Calculated properties

## CuF<sub>3</sub>K (No. 140), temperature: 300
Boltzmann equation in PET-MAD, on a structure that the potential relaxed and DFT didn't results
fractional contribution of the wave-like channel to κ<sub>ph</sub> at T = 300 K from the BTE using a machine-learning potential (MLP): 19.75 %
relative contribution of four-phonon processes to the scattering of heat-carrying modes at 300 K, from the Boltzmann transport equation with a machine-learned potential: 18.2 %
κ-weighted median phonon MFP (MLIP, BTE, 300 K): 5.8 nm
lattice thermal conductivity along the a axis at 300 K from the Boltzmann transport equation with a machine learning interatomic potential: 2.67 W m-1 K-1
MLIP-based phonon thermal conductivity in the b direction at 300 K from Boltzmann transport theory: 2.67 W m-1 K-1
c-axis κ<sub>lat</sub> at 300 K from Boltzmann transport with a machine-learned force field: 3.30 W m-1 K-1

## GeO<sub>4</sub>Ti (No. 31)
r²SCAN results
total magnetic moment per atom: 0.00 Bohr magnetons per atom